According to r²SCAN, YSc2Cu2 (space group Cmcm, No. 63) has a nearest-neighbour bond length d(Sc–Cu) of 2.71 angstrom and a nearest-neighbour bond length d(Y–Cu) of 2.94 angstrom.

According to r²SCAN, WCrRhIr (space group Pmmm, No. 47) has a color coordinate L* of 83, a CIE 1976 a* coordinate of 0.00, a CIELAB b* of 0.00 and a metric chroma C*ab of 1.